DFT results

Crystal	Space group	System	Theory	Remark	Substitution energy [eV]
intermetallic Hf₆RuGa₂	P6̄2m, no. 189	Pb_Ga, 1/6 substitution	r2SCAN	-	0.73
rocksalt InP	-	Y_In, 1/16 substitution	r2SCAN	doubtful	-2.97
AsP₃	Cm, no. 8	Sb_As, 1/12 substitution	optPBE-vdW	-	0.28
gallium aluminum arsenide GaAl₆As₇	R3, no. 146	Se_As (site 1 of 3), 1/28 substitution	SevenNet-0 (machine-learned potential)	-	-0.34
α-Sn	Fd-3m	Nb substituting for Sn, 1 in 32	PBEsol	-	3.42
strontium lanthanum indium telluride Sr₂LaInTe₄	P2/m, no. 10	Se_Te (next to 2 In, 1 La and 3 Sr), 1/16 substitution	PET-OMat-S (machine-learned potential)	-	-0.46
Cu₃AsSe₄	P4̄3m, no. 215	P_As, 1/8 substitution	r2SCAN+SOC	doubtful: it includes the strain energy of another functional's geometry	0.11
lanthanum cobalt germanide LaCoGe₃	I4mm, no. 107	Sn_Ge (5-fold site), 1/15 substitution	HSE06	-	0.57